According to LAK with a full core hole on r2SCAN geometries, an O atom (neighbours Ga at 1.84 Å (which has 4 O), Ga at 1.88 Å (6 O), Ga at 1.98 Å (6 O)) in amorphous In-Ga oxide (In:Ga = 1:5) (defect-free, quenched sample 3, rearranged to a lower form, 1 eV broadening, energy scale calibrated to ZnO's measured peak) (remark: not checked against measurements; a learned potential made the glass) has an O K-edge absorption intensity at the top of peak 1 of 2 (as a cross section) of 0.92 Mb and a maximum cross-section σ<sub>max</sub> of O K-edge absorption peak 2 of 2 of 1.15 Mb.

According to r2SCAN with half a core hole, an O atom (neighbours Zn at 1.94 Å (which has 4 O), Zn at 1.97 Å (5 O), In at 2.04 Å (6 O)) in amorphous In-Ga-Zn oxide (In:Ga:Zn = 2:2:1) (defect-free, quenched sample 8, 1 eV broadening, energy scale calibrated to ZnO's measured peak) (remark: not checked against measurements; a learned potential made the glass) has an O K-edge absorption intensity at the top of peak 1 of 5 (as a cross section) of 0.77 Mb, a maximum cross-section σ<sub>max</sub> of O K-edge absorption peak 2 of 5 of 0.88 Mb, an O K-edge absorption cross section at the 3rd of 5 peaks of 0.78 Mb, an O K-edge absorption cross section at the 4th of 5 peaks of 0.58 Mb and an O K-edge absorption cross section at the 5th of 5 peaks of 0.50 Mb.

At the LAK with a full core hole on r2SCAN geometries level, an O atom (neighbours Ga at 1.82 Å (which has 4 O), Zn at 1.98 Å (4 O), Zn at 2.02 Å (5 O), Zn at 2.11 Å (5 O)) in amorphous InGaZnO<sub>4</sub> cooled from the melt at 3 K/ps (quenched, defect-free, sample ID 6, 1 eV broadening applied, energy calibrant: measured ZnO peak) (remark: not checked against measurements; a learned potential made the glass) shows an O K-edge absorption intensity at the top of peak 1 of 3 (as a cross section) of 0.84 Mb, a maximum cross-section σ<sub>max</sub> of O K-edge absorption peak 2 of 3 of 0.98 Mb and an O K-edge absorption cross section at the 3rd of 3 peaks of 0.57 Mb.